First-principles data

hybrid DFT (HSE06) run on N on Si's site with added H near the interface of SiO2 on Si0.75Ge0.25(001) strained to Si, 8.1 Å into the Si0.75Ge0.25 from interface 1 (remark: one site in one model; the passivant doesn't stay bonded at the defect; not checked against measurements) finished: energy required to remove the H atom to a free neutral atom at fixed defect charge 0 = 2.74 eV, energy gain upon attaching an isolated hydrogen atom with the electron chemical potential at the VBM of Si₀.₇₅Ge₀.₂₅ = 2.60 eV, energy released on binding a free H atom with the Fermi level in the middle of the Si₀.₇₅Ge₀.₂₅ band gap = 2.74 eV, E_bind(H) (isolated-atom reference, exothermic positive, EF = E_CBM of Si₀.₇₅Ge₀.₂₅) = 2.35 eV
hybrid DFT (HSE06) run on C on Si's site with added H near the interface of nitrided SiO2 on the polar faces of 4H-SiC, 3.2 Å into the 4H-SiC from interface 1, the Si face, (0001), of 4H-SiC against nitrided SiO2 (remark: one site in one model; the passivant doesn't stay bonded at the defect; not checked against measurements) finished: energy required to remove the H atom to a free neutral atom at fixed defect charge +1 = 3.83 eV, energy required to remove the H atom to a free neutral atom at fixed defect charge 0 = 2.74 eV, binding energy relative to an isolated H atom (positive if bound) with the Fermi level at the 4H-SiC valence band maximum = 3.83 eV, H removal energy referenced to the free atom at EF = (Ec + Ev)/2 of 4H-SiC (positive if bound) = 2.77 eV
HISS run on N on Si's site with added H near the interface of SiO2 on Si(001) (model 2), 8.3 Å into the Si from interface 1 (remark: one site in one model; not checked against measurements) finished: energy required to remove the H atom to a free neutral atom at fixed defect charge +1 = 2.31 eV
HISS run on As on Ga's site with added H near the interface of Al2O3 on As-terminated In0.5Ga0.5As(001), 5.5 Å into the In0.5Ga0.5As from interface 1, the upper As-terminated (001) face of In0.5Ga0.5As against Al2O3 (remark: one site in one model; not checked against measurements) finished: energy required to remove the H atom to a free neutral atom at fixed defect charge 0 = 1.67 eV, E_bind(H) (isolated-atom reference, exothermic positive, EF = E_CBM of In₀.₅Ga₀.₅As) = 1.71 eV
DFT (r2SCAN) run on Ga vacancy-H complex in the near-interface region of Al₂O₃ on (0001) GaN, 0.8 Å into the GaN from interface 1, the Ga face, (0001), of GaN against Al2O3 (remark: one site in one model; the defect moves or rebonds away from this site; includes a wider rearrangement of the stack; not checked against measurements) finished: energy required to remove the H atom to a free neutral atom at fixed defect charge +4 = 4.48 eV, energy required to remove the H atom to a free neutral atom at fixed defect charge +3 = 3.93 eV, energy required to remove the H atom to a free neutral atom at fixed defect charge +2 = 4.17 eV, energy required to remove the H atom to a free neutral atom at fixed defect charge +1 = 3.60 eV, energy gain upon attaching an isolated hydrogen atom with the electron chemical potential at the VBM of GaN = 4.13 eV